Computed values

[r2SCAN+rVV10] clean anatase-TiO₂(101) slab, surface Ti atom (bonded to 5 O, and to O of the adsorbate; 0.7 Å below the adsorbate-free surface's top heavy atom) beside intact adsorbed acetone, coverage = 0.86/nm2: shortest Ti–O bond = 1.82 angstrom, longest Ti–O bond = 2.07 angstrom, d(Ti–O_ads) = 2.16 angstrom